formula  symmetry  theory  remark  bulk modulus K [GPa]
FeCuN  No. 129  r²SCAN  doubtful  162
Ga$_{2}$Al$_{2}$P$_{3}$Sb  No. 5  SG4  -  77
TaVGe$_{2}$Si$_{2}$  No. 12  GGA-PBEsol  -  170
Mg$_{6}$AuGa  No. 139  GGA-PBEsol  -  48
Mo$_{3}$In  No. 223  GGA-PBEsol  -  228
GeSi11C2  R3m  GGA-PBEsol  -  99
NbPt$_{6}$Sn  No. 123  MACE-MPA-0 (machine-learned potential)  -  211
Ti$_{3}$Al$_{2}$  No. 166  EAM (force field)  -  85